First-principles data

Within DD-PBE0 on HSE06 geometries, a vacancy–Nb defect pair (V_O–Nb_Hf) in monoclinic hafnium dioxide (space group #14) (charge -2, spin 1/2, on the O site with 4 Hf at a mean 2.20 Å, about C1 symmetry, nucleus: Nb with 6 O at 2.08 to 2.36 Å, part of the defect and with the most spin) is found to have a Voronoi spin population of the atom of 0.802 electrons.

Within PBEsol on HSE06 geometries, Si-site Cr (Cr_Si) in 3C-carborundum (3C polytype, charge 0, spin 1, about Td symmetry, nucleus: Si with 4 C at 1.89 Å, 4.36 Å from the atom with the most spin, mean of 6 alike) is found to have a Voronoi spin population of the atom of 0.000 electrons.